DFT results

With GW (G₀W₀@PBEsol), we obtain for Rb2HfI6 [R-3] a calculated smallest direct gap of 3.877 eV.
Calculations on Sr2GeO4 [I4/mmm] with HSE06 yield a calculated smallest direct gap of 4.951 eV.